Compound	Symmetry	Method	Remark	Heat of formation [eV/atom]
NbRhAs	Pnma	DFT-r2SCAN	-	-0.67
K2Na2ZnCd3Bi2Sb2	Cm	DFT-r2SCAN	-	-0.40
orthorhombic AlIn₃Cu₂	Fmm2	DFT-r2SCAN	-	0.00
hexagonal Y₃MnAl₃SiGe	P-6	SevenNet-0 (machine-learned potential)	-	-0.65
Hg6Cd2Se3STe4	Pm	DFT-HSE06	doubtful: it includes the strain energy of another functional's geometry	-0.36
tetragonal LaAg₂AlIn	P4/mmm	MACE-MPA-0 (machine-learned potential)	doubtful: it relaxed to a cell whose proportions differ from the given one's by over 8%	-0.33
TaRuSi	P21/m	DFT-PBEsol	-	-0.67
tetragonal YScIn₂N₄	P4mm	DFT-r2SCAN	-	-0.97